Q: What does PET-MAD-S 1.6 (machine-learned potential) give for tetragonal Ca₂AgAu₄Sb₃ [P-4m2, #115] (remark: without LO-TO splitting)?
A: The top optical phonon is 196 cm-1.